Simulation summary

Within transition-state theory on rev-vdW-DF2//r2SCAN+rVV10 (no better than guessing on published processes), the initial uptake of tetrakis(dimethylamido)hafnium after the inhibitor isopropanol (100 Pa; a full layer wherever it stays) on bare W(110) versus amorphous Si3N4 with 4.3 NH2 and 4.3 NH per nm² (precursor at 10 Pa) (remark: this method missed its lab check on sticking probabilities; first steps on ideal surfaces, not a film's selectivity; one patch of a glass that a learned potential made; the slab has a lower form; this approach missed its lab check on selectivity; uptake on Si3N4 is rough; uptake on W(110) may be too low) is found to have a log10 of the ratio of the uptake rate on W(110) to that on Si3N4 at 150 °C of -17.8, a log10 of the ratio of the uptake rate on W(110) to that on Si3N4 at 250 °C of -14.5 and a log10 of the ratio of the uptake rate on W(110) to that on Si3N4 at 350 °C of -12.1.